| Compound | Symmetry | Case | Functional | Remark | Result |
|---|---|---|---|---|---|
| HfZrB4 | P6/mmm, no. 191 | - | MACE-MPA-0 (machine-learned potential) | without LO-TO splitting | highest Γ-point phonon frequency 729 cm⁻¹ |
| Pt5Ni4 | I4/mmm, no. 139 | (110)-oriented surface, 17.0 Å thick layer | MEAM (force field) | - | surface energy γ 2.09 J/m2 |
| Ti5Au2Al | I4/mmm, no. 139 | neutral Al antisite on the Ti site (Al_Ti) (next to 2 Al, 4 Au and 6 Ti), supercell size: 32 atoms, reference: pure elements | HSE06 | doubtful: it includes the strain energy of another functional's geometry | ΔE_f -0.19 eV |
| TiFeCo4 | F-43m, no. 216 | Au substituting for Co (Au_Co), 1 of 16 replaced | r2SCAN | doubtful | substitution energy 1.11 eV |
| Mn2FePdCoNi | I4mm | - | PBEsol | - | volume per atom 12.2 Å³ per atom |
| Fe13Co2Ni | P4/mmm, no. 123 | Mn substituting for Co (Mn_Co) (site 1 of 2), 1 of 4 replaced | r2SCAN | - | unit cell dimension a 5.720 Å; length of lattice vector c 5.700 Å; average nearest-neighbor distance at the 8-coordinate dopant site 2.525 Å; volumetric strain based on volume per atom 0.904 % |
| MgGeSn2O6 | R3, no. 146 | Bi substituting for Sn (Bi_Sn) (site 1 of 2), 1 of 8 replaced | LDA | doubtful: it includes the strain energy of another functional's geometry | substitution energy 2.23 eV |
| barium disilicide | P4332, no. 212 | neutral N interstitial (N_i), in the silicon-rich limit, using a cell of 24 atoms | rev-vdW-DF2 | doubtful: it includes the strain energy of another functional's geometry | ΔE_f -0.96 eV |
| TiIrAl2 | - | slab cut parallel to the (100) plane, around 8 angstroms thick, outermost aluminum swapped out for silicon | PBEsol | - | mean nearest-neighbour distance 2.482 Å; thickness between the outermost atoms 6.157 Å; distance from a substituent to the closest unsubstituted atom of the slab 2.392 Å |
| PtPd2Te6 | P-3m1, no. 164 | neutral C interstitial (C_i), 36-atom host supercell | r2SCAN | - | maximum host-atom displacement Δr_max 1.186 Å |
| Hg2Zn2Se3Te | P-4m2, no. 115 | neutral F interstitial (F_i), supercell size: 32 atoms, reference: pure elements | SevenNet-l3i5 (machine-learned potential) | - | ΔE_f -2.03 eV |
| Ca2Rh6B | Fm-3m, no. 225 | neutral Rh vacancy (V_Rh), supercell size: 36 atoms, reference: pure elements | r2SCAN | - | ΔE_f 1.25 eV |
| InGa4N2As3 | R3m, no. 160 | (11-20)-oriented surface, 3.7 Å thick layer | N12 | - | CBM depth below vacuum 3.29 eV |
| Au2SiTe4 | - | slab cut parallel to the (101) plane, thickness ≈ 10 Å, indices referred to the ordered cell, S substituted for the outermost Te | PBEsol | - | work function Φ 5.28 eV |
| Ag8As | I4/mmm, no. 139 | Zn substituting for Ag (Zn_Ag) (next to 11 Ag and 1 As), 1 of 24 replaced | r2SCAN | - | substitution energy 0.00 eV |
| Mg2Pd8Zn | P4/mmm, no. 123 | - | PET-OMat-S (machine-learned potential) | - | ΔH_f -0.39 eV atom⁻¹ |